First-principles data

[r2SCAN] Mg₆Hf₂ZrIn₃ (C2/m, monoclinic), at 6 GPa: maximum first-shell Hf–neighbour separation r_max = 3.049 angstrom, relative volume change = -6.959 %
[r2SCAN] Hf₃ZrTi₂Au₃Cu₃ (Cmm2, orthorhombic), +1.2% uniaxial strain along [001]: maximum first-shell Hf–neighbour separation r_max = 3.408 angstrom, ⟨ε⊥⟩ = -0.456 %
[r2SCAN] HfTiPd2W2 (Imm2): maximum first-shell Hf–neighbour separation r_max = 3.282 angstrom
[HSE06] Na₂CaHfTe₄ (P2/m, monoclinic), at 6 GPa: maximum first-shell Hf–neighbour separation r_max = 2.887 angstrom, relative volume change = -13.35 %